Computed values

| compound | symmetry | system | functional | result |
|---|---|---|---|---|
| Pd2AuIn4 | C2/m, #12 | +3% shear strain between [010] and [001] | DFT (r2SCAN) | average DOS within approximately ±0.2 eV of the Fermi level 0.387 states/eV per atom; strain energy E_s 2.030 meV per atom; τ 0.975 GPa |
| B8P5Sb3 | Pm | - | DFT-PBEsol | atomic volume 13.7 A^3/atom |